Compound & Symmetry & System & Method & Remark & Surface energy γ [J/m^2] \\
\hline
Heusler Ni2ZrGa & Fm-3m & (331) surface, no spin & GGA-PBEsol & - & 1.99 \\
(20-23) Zr4InN3 surface & P6_3/mmc & - & r²SCAN & - & 1.90 \\
Li2IrAl & F-43m & (331) surface & r²SCAN & - & 1.26 \\
(31-1) ScTeSe4 surface & C2/m & - & r2SCAN+rVV10 & - & 0.23 \\
(110) Pd8Ta surface & I4/mmm & - & r²SCAN & - & 1.59 \\
(11-23) C14 Laves phase Tc2Zr surface & - & - & GGA-PBEsol & - & 2.85 \\
TaNb3 & Fm-3m & (211) surface & r²SCAN & - & 2.61 \\
(100) SnAl4O7 surface & Pmn2_1 & - & r²SCAN & - & 1.05 \\
SrAl2Si2 & P-3m1 & (10-12) surface & r²SCAN & - & 0.84 \\
(012) NbTiBiO6 surface & P1 & - & r²SCAN & - & 0.84 \\
BN & F-43m & (110) surface & r²SCAN & - & 2.98 \\
half-Heusler LiMgSb & F-43m & (111) surface & r²SCAN & may be polar & 0.56 \\